First-principles data

r2SCAN gives LaScNi2Al2 (P-3m1, no. 164) a c-axis resistivity scaling figure of merit (ρ0λ) of 25.39 10⁻¹⁶ Ω m². r2SCAN gives Ni2Zn2Ge (P-3m1, no. 164) a c-axis resistivity scaling figure of merit (ρ0λ) of 12.37 10⁻¹⁶ Ω m². r2SCAN gives Hf2Sn (I4/mcm) (on the lattice of Hf2Ge) a c-axis resistivity scaling figure of merit (ρ0λ) of 14.28 10⁻¹⁶ Ω m². PBEsol gives BaCaCu (P4/nmm) (on the lattice of BaCaZn) a c-axis resistivity scaling figure of merit (ρ0λ) of 21.12 10⁻¹⁶ Ω m². r²SCAN+rVV10 predicts that CaNiN (P4_2/mmc, no. 131) has a c-axis resistivity scaling figure of merit (ρ0λ) of 329.6 10⁻¹⁶ Ω m². r2SCAN predicts that Li2Cu (P4/mmm, no. 123) (in the Ag2Cu lattice) has a c-axis resistivity scaling figure of merit (ρ0λ) of 13.77 10⁻¹⁶ Ω m². PBEsol gives RuIrGe2 (P4/mmm) a c-axis resistivity scaling figure of merit (ρ0λ) of 10.28 10⁻¹⁶ Ω m². r2SCAN gives Sc2AgGa (P4/mmm, no. 123) a c-axis resistivity scaling figure of merit (ρ0λ) of 12.45 10⁻¹⁶ Ω m². r2SCAN gives TiNi2Al3 (P-3m1, no. 164) (in the CoNi2Al3 lattice) a c-axis resistivity scaling figure of merit (ρ0λ) of 8.612 10⁻¹⁶ Ω m². PBEsol predicts that Sr3ZnIn2 (P4/mmm) has a c-axis resistivity scaling figure of merit (ρ0λ) of 14.01 10⁻¹⁶ Ω m². PBEsol predicts that Sr2CaAl3 (P4/mmm) has a c-axis resistivity scaling figure of merit (ρ0λ) of 17.41 10⁻¹⁶ Ω m². PBEsol gives Ta2Mo (P4/mmm, no. 123) a c-axis resistivity scaling figure of merit (ρ0λ) of 10.99 10⁻¹⁶ Ω m². r2SCAN predicts that PtGaSi (P4/nmm, no. 129) has a c-axis resistivity scaling figure of merit (ρ0λ) of 13.84 10⁻¹⁶ Ω m². PBEsol predicts that CaLa2Se3 (P-3m1, no. 164) (in the BaLa2Se3 lattice) has a c-axis resistivity scaling figure of merit (ρ0λ) of 104.1 10⁻¹⁶ Ω m². r2SCAN gives AgPt5 (P4/mmm, no. 123) a c-axis resistivity scaling figure of merit (ρ0λ) of 14.96 10⁻¹⁶ Ω m². PBEsol predicts that SrMgAl4 (P6/mmm) has a c-axis resistivity scaling figure of merit (ρ0λ) of 16.78 10⁻¹⁶ Ω m². PBEsol gives LaYSbC2 (I4mm) (on the lattice of LaYSbO2) a c-axis resistivity scaling figure of merit (ρ0λ) of 15.83 10⁻¹⁶ Ω m². PBEsol predicts that Rh (P6_3/mmc, no. 194) (ε_biax = -2% in the (0001) plane) has a c-axis resistivity scaling figure of merit (ρ0λ) of 3.282 10⁻¹⁶ Ω m², a strain energy Es of 21.63 meV per atom and a ⟨σ∥⟩ (tension positive) of -13.87 GPa. r2SCAN predicts that In4SnSb (P4mm, no. 99) has a c-axis resistivity scaling figure of merit (ρ0λ) of 15.85 10⁻¹⁶ Ω m². r2SCAN predicts that PdPtGe (P4/nmm, no. 129) (in the PdNiGe lattice) has a c-axis resistivity scaling figure of merit (ρ0λ) of 45.95 10⁻¹⁶ Ω m². PBEsol gives Sc2C (I4_1/amd, no. 141) a c-axis resistivity scaling figure of merit (ρ0λ) of 30.98 10⁻¹⁶ Ω m². PBEsol predicts that Ba2AuSi (R3m, no. 160) has a c-axis resistivity scaling figure of merit (ρ0λ) of 41.18 10⁻¹⁶ Ω m² and a polycrystalline Poisson's ratio ν (Hill average) of 0.307. PBEsol predicts that Zr2PtAu (P4/mmm, no. 123) has a c-axis resistivity scaling figure of merit (ρ0λ) of 7.346 10⁻¹⁶ Ω m². PBEsol gives SrPtSn (P4/nmm, no. 129) a c-axis resistivity scaling figure of merit (ρ0λ) of 39.58 10⁻¹⁶ Ω m². r2SCAN gives Sr2AuAl (R3m, no. 160) a c-axis resistivity scaling figure of merit (ρ0λ) of 24.00 10⁻¹⁶ Ω m². r2SCAN gives Rh3Zn (P4/mmm, no. 123) a c-axis resistivity scaling figure of merit (ρ0λ) of 9.761 10⁻¹⁶ Ω m². PBEsol predicts that AlB2-type ZrB2 (P6/mmm, no. 191) has a c-axis resistivity scaling figure of merit (ρ0λ) of 24.33 10⁻¹⁶ Ω m². r2SCAN predicts that SrAu2Si2 (I4/mmm, no. 139) (in the SrCu2Si2 lattice) has a c-axis resistivity scaling figure of merit (ρ0λ) of 12.09 10⁻¹⁶ Ω m². r2SCAN predicts that SrAuLiSi2 (I-4m2, no. 119) has a c-axis resistivity scaling figure of merit (ρ0λ) of 13.11 10⁻¹⁶ Ω m². PBEsol gives Mg2AuSn (P4/mmm, no. 123) a c-axis resistivity scaling figure of merit (ρ0λ) of 10.21 10⁻¹⁶ Ω m². PBEsol predicts that ZnZr (P4/nmm) has a c-axis resistivity scaling figure of merit (ρ0λ) of 22.73 10⁻¹⁶ Ω m². r2SCAN predicts that SrMgZn2Ga2 (P-3m1) has a c-axis resistivity scaling figure of merit (ρ0λ) of 18.96 10⁻¹⁶ Ω m².